Computed values

Within harmonic transition-state theory on r2SCAN+rVV10//rev-vdW-DF2, the reaction Rh(acac)(CO)2* → Rh(CO)2* + acac* on Rh(211) precovered with 5.6 Al per nm² (1.78 nm² cell, acac: acetylacetonate) (remark: the same calculation in rev-vdW-DF2 missed its lab check on clean surfaces' barriers; it may split as it lands; the barrier may be too high, as the path starts above the reactants' lowest state; the slab's lower magnetic state isn't used; may be too fast, as any rise to the separated fragments isn't counted; further bonds break past the saddle) is found to have a decadic logarithm of the forward rate coefficient in s⁻¹ at 200 °C of -6.3, a decadic logarithm of the forward rate coefficient in s⁻¹ at 300 °C of -2.7 and a decadic logarithm of the forward rate coefficient in s⁻¹ at 400 °C of -0.1. Within harmonic transition-state theory on r2SCAN+rVV10//rev-vdW-DF2, the reaction H2* → 2 H* on Mo(110) precovered with 1.7 PhMe per nm² (A = 1.75 nm²) (remark: the same calculation in rev-vdW-DF2 missed its lab check on clean surfaces' barriers; the search may have missed a lower arrangement of the layer) is found to have a decadic logarithm of the forward rate coefficient in s⁻¹ at 200 °C of 13.0, a decadic logarithm of the forward rate coefficient in s⁻¹ at 300 °C of 13.1, a decadic logarithm of the forward rate coefficient in s⁻¹ at 400 °C of 13.1, a lg(k_rev/s⁻¹) at 300 °C, site-normalised, unit coverages of 3.2 and a base-10 logarithm of the reaction probability per incident gas molecule at 300 °C, if not blocked by the layer of 0.0. Within harmonic transition-state theory on optB88-vdW//rev-vdW-DF2, the reaction Ir(MeCp)* → Ir(cyclo[C(CH2)CHCHCHCH])* + H* on Ir(100) (remark: the same calculation in rev-vdW-DF2 missed its lab check on barriers; the barrier may be too low, as DFT didn't follow the whole path) is found to have a decadic logarithm of the forward rate coefficient in s⁻¹ at 200 °C of 4.9, a decadic logarithm of the forward rate coefficient in s⁻¹ at 300 °C of 6.0 and a decadic logarithm of the forward rate coefficient in s⁻¹ at 400 °C of 6.8. CC(O)O(a) → CO2(a) + C(a) on Ru(10-15) precovered with 14.8 × 10¹⁴ O atoms/cm² (A = 1.35 nm²) was studied in harmonic transition-state theory on r2SCAN+rVV10//rev-vdW-DF2 (remark: the same calculation in rev-vdW-DF2 missed its lab check on clean surfaces' barriers; the layer rearranges into a higher form than its reference, and a lower one may exist; the search may have missed a lower arrangement of the layer), where its decadic logarithm of the forward rate coefficient in s⁻¹ at 200 °C equals 7.8, its decadic logarithm of the forward rate coefficient in s⁻¹ at 300 °C equals 8.9 and its decadic logarithm of the forward rate coefficient in s⁻¹ at 400 °C equals 9.7. the reaction CH2OH* → CHOH* + H* on Hf/N-terminated HfN(100) was studied in harmonic transition-state theory on RPBE//rev-vdW-DF2, where its decadic logarithm of the forward rate coefficient in s⁻¹ at 200 °C equals -3.3, its decadic logarithm of the forward rate coefficient in s⁻¹ at 300 °C equals -0.5, its decadic logarithm of the forward rate coefficient in s⁻¹ at 400 °C equals 1.5 and its lg(k_rev/s⁻¹) at 300 °C, site-normalised, unit coverages equals 7.2. Within harmonic transition-state theory on rev-vdW-DF2, the reaction Ni(tmeda)Cl2* + Si* → Ni(tmeda)Cl* + SiCl* on Ni/Si-terminated NiSi(111) precovered with 2.6 Si per nm² (1.54 nm² cell, tmeda: tetramethylethylenediamine) (remark: this method missed its lab check on clean surfaces' barriers; an adsorbed state may be short-lived; may be too fast, as any rise to the separated fragments isn't counted; further bonds break past the saddle) is found to have a log10 of the forward rate constant in s⁻¹ at 200 °C, per site at unit coverages of 7.5, a log10 of the forward rate constant in s⁻¹ at 300 °C, per site at unit coverages of 8.5 and a log10 of the forward rate constant in s⁻¹ at 400 °C, per site at unit coverages of 9.1. the reaction H2* → 2 H* on Al-terminated γ-TiAl(110) precovered with 7.3 I per nm² (A = 1.37 nm²) was studied in harmonic transition-state theory on RPBE//rev-vdW-DF2 (remark: the surface itself rearranges; the layer rearranges into a lower form than its reference; an adsorbed state may be short-lived; counts from the reactant's rearranged layer; the search may have missed a lower arrangement of the layer; may include a further rebuilding of the surface; the saddle is mainly another motion than the bond's breaking), where its decadic logarithm of the forward rate coefficient in s⁻¹ at 200 °C equals -0.7, its decadic logarithm of the forward rate coefficient in s⁻¹ at 300 °C equals 1.2, its decadic logarithm of the forward rate coefficient in s⁻¹ at 400 °C equals 2.5 and its lg(k_rev/s⁻¹) at 300 °C, site-normalised, unit coverages equals -7.9.